crystal, symmetry, system, method, remark, surface energy [J/m2], expt.
NiAs-type MoN, -, "(10-10) surface, t_film = 5.0 Å", MACE-MPA-0 (machine-learned potential), -, 0.6, -
rocksalt TlBr, -, "(001) surface, t_film = 16.9 Å", PBE+rVV10L, doubtful: it includes the strain energy of another functional's geometry, 0.1, -
hexagonal Lu2O3, -, "(0001) surface, t_film = 17.2 Å", DFT-PBEsol, -, 0.9, -
alpha-Ta2C, "P-3m1, No. 164", "(11-20) surface, t_film = 6.2 Å", MACE-MPA-0 (machine-learned potential), -, 3.0, -
CuTe2Br, P21/c, "(010) surface, 4.8 Å film", BLYP+D3(BJ), doubtful: it includes the strain energy of another functional's geometry, 0.6, -
Pb5S4Se, "C2/m, No. 12", "(100) surface, t_film = 18.5 Å", DFT (r2SCAN), -, 0.4, -
SrCaTe2, P4/mmm, "(110) surface, 12.9 Å film", DFT (r2SCAN), -, 0.3, -
delta-WN, P-6m2, "(11-20) surface, 8.5 Å film", DFT-PBEsol, -, 2.0, -
β-NiAl, -, "(110) surface, t_film = 8.2 Å", DFT-PBE, -, 1.6, -
BeGeAs2, "R3m, No. 160", "(11-20) surface, t_film = 5.7 Å", PET-MAD-S 1.6 (machine-learned potential), -, 0.9, -
cesium zirconium bromide (CsZrBr3), "P63/mmc, No. 194", "(10-10) surface, t_film = 13.8 Å", PET-MAD-S 1.6 (machine-learned potential), -, 0.1, -
aluminum oxide (Al2O3), "R3m, No. 160", "(11-20) surface, t_film = 7.6 Å", DFT-PBE, -, 1.4, Al2O3 (phase not stated): mean surface energy = 0.905 J/m² (face)
intermetallic Cu2GaBi, "P-6m2, No. 187", "(11-20) surface, t_film = 8.1 Å", PW91, doubtful: it includes the strain energy of another functional's geometry, 0.6, -
rutile RhO2, -, "(100) surface, t_film = 4.5 Å", DFT-PBEsol, -, 1.7, -
Ga5P2As3, "R3m, No. 160", "(11-20) surface, t_film = 4.0 Å", PBE+D3, doubtful: it includes the strain energy of another functional's geometry, 0.7, -
polar orthorhombic ZrO2, -, "(100) surface, t_film = 5.3 Å", SevenNet-l3i5 (machine-learned potential), -, 0.9, ZrO2 (phase not stated): mean surface energy = 0.6 J/m²
CuAl2-type Zr2Fe, -, "(101) surface, t_film = 6.3 Å", DFT-PBEsol, -, 2.1, -
tantalum niobium nitride (TaNbN2), "P-3m1, No. 164", "(10-10) surface, t_film = 10.1 Å", DFT-PBE, -, 1.6, -
FeS, Pnma, "(001) surface, 5.6 Å film", WC, doubtful, 0.7, -
Al3BiAsSb, P3m1, "(11-20) surface, 4.3 Å film", DFT-PBEsol, -, 0.5, -
Li3Al2, R-3m, "(0001) surface, 14.0 Å film", optB88-vdW, doubtful: it includes the strain energy of another functional's geometry, 1.9, -
BN, F-43m, "(110) surface, 10.3 Å film", PET-OMat-S (machine-learned potential), -, 2.8, -
LiAg2Cd, Fm-3m, "(110) surface, 7.0 Å film", PET-MAD-S 1.6 (machine-learned potential), -, 0.8, -
cubic GaAs, -, "(110) surface, t_film = 12.1 Å", SevenNet-l3i5+D3(BJ) (machine-learned potential), -, 0.8, "surface energy = 0.73 J/m² (single crystal, (110) face, indentation bend fracture)"
θ-TaN, "P-6m2, No. 187", "(11-20) surface, t_film = 7.3 Å", PET-MAD-S 1.6 (machine-learned potential), -, 3.3, -
indium aluminum sulfide (InAlS3), "R3c, No. 161", "(11-20) surface, t_film = 9.5 Å", DFT (LDA), doubtful: it includes the strain energy of another functional's geometry, 0.7, -
MoNiSi, F-43m, "(110) surface, 9.9 Å film", PET-OMat-S (machine-learned potential), -, 1.6, -
intermetallic CoAl3, "Pm-3m, No. 221", "(111) surface, t_film = 8.7 Å", PET-OMat-S (machine-learned potential), -, 0.9, -
magnesium zinc oxide (MgZnO2), "R3m, No. 160", "(11-20) surface, t_film = 4.9 Å", PET-OMat-S+D3(BJ) (machine-learned potential), -, 1.5, -
InGaSb2, Pmn21, "(100) surface, 6.7 Å film", PET-OMat-S (machine-learned potential), -, 0.4, -
Ta3CN2, "Imm2, No. 44", "(010) surface, t_film = 4.5 Å", DFT-PBE, doubtful: it includes the strain energy of another functional's geometry, 3.6, -
Mo, Im-3m, "(110) surface, 11.1 Å film", DFT-PBE, -, 2.9, "Mo (bcc, Im-3m): mean surface energy = 2.2 J/m²"